Simulation summary

| crystal | space group | system | method | result |
|---|---|---|---|---|
| Ti5Si4 | P4_12_12 | temperature: 1600 | PET-MAD, by classical dynamics at 300 K | linear thermal expansion at 300 K in dynamics under a universal potential 9.6 10⁻⁶/K |
| Mg2Cd2Te3Se | C2 | - | DFT-r2SCAN | net magnetic moment 0.0 μB/atom |